First-principles data

crystal; case; functional; remark; result
an O vacancy near the interface of Al2O3 on As-terminated GaAs(001); 2.5 Å into the amorphous Al2O3 from interface 1, the upper As-terminated (001) face of GaAs against Al2O3, total charge +1, reaction: H in the O vacancy → the vacancy + H on a nearby anion; r2SCAN meta-GGA; "one path at one site in one model; not checked against measurements"; E_a (forward) 2.15 eV
a single V adatom on Rh(100); -; GGA-PBEsol; the same calculation in r2SCAN+rVV10 missed its lab check on barriers; "lowest-barrier direction's hop activation energy 0.897 eV; exchange diffusion barrier with a surface atom 0.976 eV"
baddeleyite-type hafnia; (Al_Hf–V_O) defect complex, on O bonded to 4 Hf at 2.20 Å on average, magnetization 0 μB per cell at charge -1 and 1 μB per cell at charge -2; HSE06 + one-dimensional multiphonon theory; "the pair isn't bound at some charges; such values missed their lab check badly, and real capture can be far faster"; "direct multiphonon electron capture cross-section at 300 K, charge state -1 6.4e-19 cm²; direct multiphonon electron capture cross-section at 150 K, charge state -1 1.3e-20 cm²; direct multiphonon electron capture cross-section at 450 K, charge state -1 3.9e-18 cm²; electron capture coefficient C_n at 300 K by direct multiphonon capture, initial charge state -1 6e-12 cm³/s; E_a of the electron capture cross section around 300 K, defect initially in charge state -1 0.13 eV"
α-cristobalite SiO2(101) with 4.9 single silanols per nm²; reaction O-H* + TiCp(NMe2)3 → O-Ti(C5H5)(NMe2)2* + HNMe2 (first ligand exchange), 1.63 nm² cell; r2SCAN+rVV10; not checked against measurements; "initial-state adsorption energy ΔE_ads (negative if energetically favourable) -1.10 eV; overall reaction energy ΔE (isolated reactants → isolated products) -1.51 eV; final-state energy with the by-product desorbed, referenced to the isolated reactants (best site found) -1.64 eV; net energy change for adsorption plus surface reaction, starting from separated reactants and excluding product desorption -1.34 eV"